1. ordered Mg0.75Cd0.25O [P-43m, no. 215]: SevenNet-l3i5+D3(BJ) (machine-learned potential) energy of formation -2.25 eV/atom